Calculated properties

crystal & space group & case & theory & remark & result & observed \\
\hline
Sc2Al5InO12 & R3 & - & MACE-MPA-0 (machine-learned potential) & - & E_f -3.05 eV atom⁻¹ & - \\
(0 0 1)-oriented rock-salt nickel(II) oxide surface & - & 10.2 Å thick film & PBEsol+U & doubtful & work function φ 4.27 eV & NiO (NaCl type, Fm-3m): work function 5.55 eV \\
InGa₃Al₂N₆ (indium gallium aluminum nitride) & Cm & neutral Al_{Ga} (site 1 of 3), 24-atom supercell, referenced to the pure elements & GGA-PBE & - & defect formation energy -1.74 eV & - \\
Pt₂TiTe₂Se₄ & - & two-dimensional structure & revPBE & doubtful: it includes the strain energy of another functional's geometry & E_f -0.53 eV atom⁻¹ & - \\
hcp Cd & P63/mmc & under +2% of biaxial strain in the (0001) plane & optB88-vdW & - & electronic density of states near the Fermi level (within about 0.4 eV) 0.328 states/eV per atom & - \\
(0 0 1)-oriented pyrite-type palladium diarsenide surface & - & 6.1 Å thick film & GGA-PBE & - & EA 4.80 eV & - \\
(0 0 1)-oriented ordered Sn₀.₅Ge₀.₅O₂ surface & P2/c & 7.6 Å thick film & PBE+D3(BJ) & - & E_vac − E_VBM 7.33 eV & - \\
(1 0 0)-oriented theta-aluminum oxide surface & - & 5.7 Å thick film & GGA-PBEsol & - & average nearest-neighbour interatomic distance 1.789 Å; slab thickness between the outermost nuclei 3.902 Å; smallest interatomic separation 1.771 Å & - \\
CoB & Pnma & - & GGA-PBEsol & - & electronic density of states near the Fermi level (within about 0.4 eV) 0.309 states/eV per atom & - \\
intermetallic MoPt & - & (100) thin film, ~11 Å thick ({0001} of the parent hexagonal lattice), outermost Mo replaced by Ti & GGA-PBE & - & electronic density of states near the Fermi level (within about 0.2 eV) 1.068 states/eV per atom & - \\
ordered Mg₀.₁₂₅Cd₀.₂₅Zn₀.₆₂₅O & P3m1 & Fe_{Zn} (site 2 of 5), site fraction 1/15 & GGA-PBEsol & - & substitution energy 0.60 eV & - \\
(0 0 1)-oriented tetragonal barium peroxide surface & I4/mmm & 10.1 Å thick film & HSE06@PBE & - & E_vac − E_VBM 5.73 eV & - \\
ordered WSe₁.₅S₀.₅ & Cm & two-dimensional structure, number of layers: 1 & HSE06@PBE & doubtful & E_vac − E_VBM 5.22 eV & - \\
FeNiTe₂ (iron nickel telluride) & P3̄m1 & - & GGA-PBEsol & doubtful & E_f -0.11 eV atom⁻¹ & - \\
boron nitride (BN) & P6̄m2 & two-dimensional structure, thickness of 3 layers & DFT-LDA & - & EA 1.83 eV & BN (cubic, F-43m): electron affinity -0.3 eV \\
Ga3Sc2AlP5N & P31m & - & GGA-PBEsol & doubtful: the cell and its end members may not have kept one structure & Ga₃Sc₂AlN₆–Ga₃Sc₂AlP₆ mixing energy (P31m endmembers as reference) 142.8 meV per atom & - \\
1T-hafnium disulfide & - & I_{S}, biaxial ε_∥ = -3% on (0001), doping level 1/18 & DFT-LDA & doubtful: it includes the strain energy of another functional's geometry & substitution energy 0.70 eV & - \\
intermetallic SmScIr₄ & F4̄3m & Fe_{Ir}, 25% Fe doping & GGA-PBEsol & doubtful: the average over energy may be far from the value at the Fermi level itself, and can even change the other way & electronic density of states near the Fermi level (within about 0.4 eV) 1.758 states/eV per atom; spin polarisation in the vicinity of the Fermi level 52.02 % & - \\
WSSe & Imm2 & two-dimensional structure, thickness of 2 layers & rev-vdW-DF2 & - & EA 3.79 eV & - \\
palladium disulfide (PdS₂) & Pbca & - & PBE+D3(BJ) & - & electronic density of states near the Fermi level (within about 0.4 eV) 0.206 states/eV per atom & - \\
MoSeTe & P-3m1 & sheet, 2 layers & r2SCAN+D3(BJ) & - & cleavage energy E_cl 0.45 J m-2 & - \\
(112̄0)-oriented V₂CAs MAX phase surface & - & 6.1 Å thick film & GGA-PBEsol & - & electronic density of states near the Fermi level (within about 0.2 eV) 0.848 states/eV per atom & - \\
L12 Rh₃Hf & - & Ti_{Hf}, site fraction 1/8 & MACE-MPA-0 (machine-learned potential) & - & substitution energy 0.58 eV & - \\
CsHClF & Ima2 & - & HSE06@PBE & - & calculated maximum bandgap in the neighbourhood of the Fermi energy 6.590 eV; calculated E_LUMO − E_HOMO 6.590 eV & - \\